{"compound": "single Cu adatom at a type-A step edge (square microfacet) of Rh(111)", "method": "transition-state theory on r2SCAN+rVV10 with PBEsol's prefactor", "remark": "this method missed its lab check on barriers; the slab's magnetism may be an artefact; only a scale, as the barrier is under 3 kT", "rate per path of hopping on the terrace (250 °C) [s⁻¹]": 1.4e+11, "rate per path of hopping on the terrace (400 °C) [s⁻¹]": 2.5e+11}
{"compound": "single Cu adatom at a B-type step on Cu(111) with 50% W in the edge row, at every other site", "method": "transition-state theory on RPBE with PBEsol's prefactor", "remark": "the same calculation in r2SCAN+rVV10 missed its lab check on barriers; the added element's arrangement is assumed; only a scale, as the barrier is under 3 kT", "rate per path of hopping on the terrace (25 °C) [s⁻¹]": 3.1e+11, "rate per path of hopping on the terrace (100 °C) [s⁻¹]": 4.4e+11, "rate per path of hopping on the terrace (250 °C) [s⁻¹]": 6.8e+11, "rate per path of hopping on the terrace (400 °C) [s⁻¹]": 8.6e+11}